According to r2SCAN meta-GGA, a (10-10)-oriented surface of AuPt (P6<sub>3</sub>/mmc) (7.3 Å film) has a γ<sub>surf</sub> of 1.16 J/m^2.
According to r2SCAN meta-GGA, a (10-10)-oriented surface of Ga<sub>2</sub>ZnAg<sub>4</sub>Ca (R-3m) (6.4 Å film) has a workfunction of 3.67 eV.
According to HSE06 hybrid DFT, BiSbGa2O6 (Cm) has an average nearest-neighbor distance around Bi (CN = 5) of 2.347 Å and an average nearest-neighbor distance around Sb (CN = 5) of 2.274 Å.
At the r2SCAN+SOC level, a (100)-oriented surface of barium trisulfide (BaS<sub>3</sub>) (Aea2) (6.8 Å film) shows an ionisation energy of 4.66 eV.
According to DFT (PBEsol), a (001)-oriented surface of Ti<sub>2</sub>Ge (P4/nmm) (14.2 Å film) has a theoretical energy gap of 0.00 eV.
At the DFT (PBEsol) level, L12 Cu<sub>3</sub>Au shows a density of states within about 0.2 eV of the Fermi energy of 0.262 states/eV per atom and a mean carrier speed at the Fermi energy of 8.518 10⁵ m/s.
At the HSE06 hybrid DFT level, an Au<sub>Pd</sub> center (site 2 of 4) in Al<sub>2</sub>Pd<sub>9</sub>Nb (P4/mmm) (1 in 36) (remark: doubtful: it includes the strain energy of another functional's geometry) shows a substitution energy E<sub>sub</sub> of 0.16 eV.
At the HSE06 hybrid DFT level, an Ag<sub>Sb</sub> center in SnSb<sub>2</sub>Te<sub>4</sub> (R-3m) (1 in 8) (remark: doubtful: it includes the strain energy of another functional's geometry) shows a substitution energy E<sub>sub</sub> of 0.48 eV.